PBEsol run on MnRh2Al3 in P4/mmm, no. 123 finished: lowest optical phonon frequency at Γ (imaginary shown as negative) = 124.0 cm⁻¹
PET-OMat-S (machine-learned potential) run on MnAu8Cu2 in C2/m, no. 12 finished: lowest optical phonon frequency at Γ (imaginary shown as negative) = 49.14 cm⁻¹
PET-OMat-S (machine-learned potential) run on YFe6Si6 in P6/mmm, no. 191 finished: lowest optical phonon frequency at Γ (imaginary shown as negative) = 134.8 cm⁻¹
Stillinger-Weber (force field) run on CdZn3S2Se2 in Cm, no. 8 finished: lowest optical phonon frequency at Γ (imaginary shown as negative) = 86.89 cm⁻¹
LDA run on Ti2N2O in Cmc21, no. 36 finished: lowest optical phonon frequency at Γ (imaginary shown as negative) = 87.79 cm⁻¹
PET-MAD-S 1.6 (machine-learned potential) run on MoPt2Ag in P4/mmm, no. 123 finished: lowest optical phonon frequency at Γ (imaginary shown as negative) = 93.02 cm⁻¹
PBEsol run on Mg3RuRh2Sn3 in P-62m finished: lowest optical phonon frequency at Γ (imaginary shown as negative) = 93.60 cm⁻¹
rVV10 run on Zr3S2Se3Te in Cm, no. 8 finished: lowest optical phonon frequency at Γ (imaginary shown as negative) = 51.38 cm⁻¹
PET-OMAD-S (machine-learned potential) run on Mg3Hg2Se5 in I-4m2, no. 119 finished: lowest optical phonon frequency at Γ (imaginary shown as negative) = 16.92 cm⁻¹
PET-OMat-S (machine-learned potential) run on Pd5Ni in P4/mmm, no. 123 finished: lowest optical phonon frequency at Γ (imaginary shown as negative) = 72.05 cm⁻¹
MACE-MPA-0 (machine-learned potential) run on Mg5Au6Ga in Immm, no. 71 finished: lowest optical phonon frequency at Γ (imaginary shown as negative) = 29.24 cm⁻¹
r²SCAN run on Cr2NbMoN4 in P3m1, no. 156 finished: lowest optical phonon frequency at Γ (imaginary shown as negative) = 143.3 cm⁻¹